Calculated properties

With rMS-RPBEl, we obtain for Si incorporated on the Al sublattice in rhombohedral Ti2AgAl3 (R-3m) (1/12 substitution) a density of states within about 0.4 eV of the Fermi level of 0.612 states/eV per atom, a spin polarisation near the Fermi level of -25.37 % and a largest spin moment on one atom of 0.632 μB.

Calculations on a neutral Sn vacancy (site 3 of 3) in Sn3GeO5 (P21) (36-atom cell, from the pure elements) with GGA-PBEsol (remark: doubtful: the cell isn't fully relaxed) yield a formation energy of 2.3 eV.

Calculations on the (010) surface of TiAg2Cu3Al4 (Cm) (8.3 Å film) with HSE yield a computed band gap of 0.0 eV.

With sX-LDA, we obtain for the (11-20) surface plane of rhombohedral NaCd4P3 (R-3m) (film thickness 6.5 Å) an electron affinity of 4.7 eV.

Calculations on tetragonal LiCuAl2Se4 (I-42m) with r²SCAN yield a volume of 22 Å³/atom.

With HSE06+D3(BJ), we obtain for tetragonal CuSn3O4 (I4mm) a largest spin moment on one atom of 0.694 μB.

With r2SCAN+SOC, we obtain for Sb incorporated on the Ge sublattice in rhombohedral BaMg2Zn2Ge2 (R-3m) (1/8 substitution) a density of states within about 0.4 eV of the Fermi level of 0.202 states/eV per atom.

Calculations on P incorporated on the O sublattice (next to 4 Ca and 2 Sr) in monoclinic SrCa4O5 (C2/m) (1/15 substitution) with r²SCAN yield a substitution energy of 7.3 eV.

With GGA-PBEsol, we obtain for the (11-20) surface plane of rhombohedral FeCoPtNi (R3m) (film thickness 3.9 Å) a density of states within about 0.2 eV of the Fermi level of 1.332 states/eV per atom, a spin polarisation near the Fermi level of -61.60 % and a largest spin moment on one atom of 2.964 μB.

Calculations on AgSeSTaO7 (Ama2) with r2SCAN+D3(BJ) yield a volume of 14 Å³/atom.

Calculations on a neutral Ta antisite on the Mo site (8-fold site) in tetragonal Ta3WMo4 (P4/mmm) (32-atom host supercell) with r²SCAN yield a density of states within about 0.4 eV of the Fermi level of 0.588 states/eV per atom.

With BEEF-vdW, we obtain for VFe2Pd2Pt4 (Cm) (remark: doubtful: it includes the strain energy of another functional's geometry) a formation energy of -0.3 eV/atom.

Calculations on a neutral In-on-P antisite (site 1 of 3) in InGa5P6 (P-4m2) (24-atom cell, from the pure elements) with GAM (remark: doubtful: it includes the strain energy of another functional's geometry) yield a formation energy of 3.7 eV.

With PET-MAD-S 1.6 (machine-learned potential), we obtain for HfAs (Cmcm) a volume of 19 Å³/atom.

With HSE06+D3(BJ), we obtain for a neutral vacant Se site (site 1 of 6) in trigonal Hf3Zr2Se6Te4 (P3m1) (45-atom host supercell) a density of states within about 0.4 eV of the Fermi level of 0.258 states/eV per atom.

With MACE-MPA-0 (machine-learned potential), we obtain for orthorhombic Mg2La2BiSbO (Cmcm) a volume of 24 Å³/atom.

With DFT-LDA, we obtain for trigonal Zr6IrSb2 (P31m) a density of states within about 0.4 eV of the Fermi level of 0.844 states/eV per atom.

With r²SCAN, we obtain for Ga substituting for Sn (site 2 of 2) in TiPd12Sn3 (P4/mmm) (1 in 6) a substitution energy of 0.0 eV.

Calculations on rhombohedral Li2MnTeO6 (R3) with GGA-PBEsol yield a largest spin moment on one atom of 2.456 μB.

Calculations on In substituting for Si in Sn2GeSi (P-6m2) (1 in 8) with BEEF-vdW (remark: doubtful: it includes the strain energy of another functional's geometry) yield a substitution energy of 0.4 eV.

With optB88-vdW, we obtain for Al incorporated on the Nb sublattice in CuAu-type NbIr (12.5% Al substitution) a density of states within about 0.4 eV of the Fermi level of 0.562 states/eV per atom.

Calculations on the (001) surface of MgScZr (P4/nmm) (13.4 Å film) with r²SCAN yield a work function of 3.4 eV.

With DFT-LDA, we obtain for triclinic ScAlGa2Nb4O16 (P1) (remark: doubtful: it includes the strain energy of another functional's geometry) a formation energy of -3.1 eV/atom.

Calculations on Sn incorporated on the Ga sublattice in cubic Co7Ga (Fm-3m) (1/4 substitution) with r²SCAN yield a density of states within about 0.4 eV of the Fermi level of 0.757 states/eV per atom, a spin polarisation near the Fermi level of -61.39 %, a net spin moment of the cell of 47.45 μB and a largest spin moment on one atom of 1.916 μB.

With GGA-PBEsol, we obtain for Ir incorporated on the Pt sublattice in pyrite-type platinum dinitride (1/8 substitution) a substitution energy of 0.4 eV.

Calculations on rhombohedral Mg2Al3GaO8 (R-3m) with SevenNet-l3i5 (machine-learned potential) yield a shear modulus (Hill average) of 88.14 GPa, a Young's modulus (Hill average) of 226.8 GPa, a highest zone-centre vibration of the computed cell of 708.5 cm⁻¹, an energy of mixing from MgAl2O4 and MgGa2O4 in the Fd-3m structure of 6.859 meV/atom, a Poisson's ratio (Hill average) of 0.286 and a longitudinal speed of sound in a polycrystal of 8.713 km/s.

With DFT-LDA, we obtain for a neutral Ti antisite on the Au site (next to 2 Au, 2 Ti and 8 Zn) in orthorhombic TiAu2Zn2 (Cmcm) (30-atom simulation cell, with respect to the elemental phases) (remark: doubtful: it includes the strain energy of another functional's geometry) a formation energy of 0.9 eV.

With HSE, we obtain for the (010) surface plane of monoclinic Na6CdGe2 (C2/m) (film thickness 10.4 Å) (remark: doubtful: it includes the strain energy of another functional's geometry) a surface energy of 0.4 J/m2.

With AM05, we obtain for the (100) surface of Cs2SnBrI3 (Immm) (8.6 Å film) an electron affinity of 3.0 eV.

Calculations on a (100) film of Rb2NbO3F (about 10 Å thick, with K for the outermost Rb) with optB88-vdW yield an electron affinity of 3.7 eV.

Calculations on Sn substituting for Si (site 2 of 7) in Ge7Si7C2 (P1) (1 in 14) with MS0 yield a computed gap between filled and empty levels of 0.000 eV.

With GGA-PBEsol, we obtain for the (110) surface plane of tetragonal V2Ir3Al (P4/mmm) (film thickness 3.9 Å) a density of states within about 0.2 eV of the Fermi level of 1.076 states/eV per atom.